First-principles data

When GaNb3O9 (C2/c) is calculated with DFT-r2SCAN, the ρ is 3.95 g/cc, the energy above the convex hull of competing phases is 155 meV atom⁻¹ and the atomisation energy per atom is 6.25 eV atom⁻¹.
When a (201̄)-oriented Cl₂GeI₂ surface (C2/c, no. 15) is calculated with r²SCAN+rVV10, the surface formation energy is 0.11 J/m2.